PET-OMat-S (machine-learned potential) run on Fe2CoMn3 (space group P2/m, no. 10) (remark: not the ground state; without LO-TO splitting) finished: highest zone-center phonon frequency = 259 cm-1
EAM (force field) run on ZrPd8 (space group I4/mmm) (remark: without LO-TO splitting) finished: highest zone-center phonon frequency = 211 cm-1
PET-OMat-S (machine-learned potential) run on MnVPt6Ni (space group Fmm2, no. 42) (remark: without LO-TO splitting) finished: highest zone-center phonon frequency = 256 cm-1
PET-MAD-S 1.6 (machine-learned potential) run on SrTa2Nb2O11 (space group Cm, no. 8) (remark: without LO-TO splitting) finished: highest zone-center phonon frequency = 967 cm-1
DFT (r2SCAN) run on ordered Hf0.5Zr0.5 (space group P-6m2, no. 187), under biaxial strain of +2% in the (0001) plane (remark: without LO-TO splitting) finished: highest zone-center phonon frequency = 128 cm-1
N12 run on ScHfP2 (space group R-3m) (remark: without LO-TO splitting) finished: highest zone-center phonon frequency = 373 cm-1
vdW-DF-C09 run on C2H3P (space group Cmc2_1, no. 36) (remark: without LO-TO splitting) finished: highest zone-center phonon frequency = 2901 cm-1
MACE-MPA-0 (machine-learned potential) run on Pd2Pt2Ni3 (space group Cmmm) (remark: without LO-TO splitting) finished: highest zone-center phonon frequency = 232 cm-1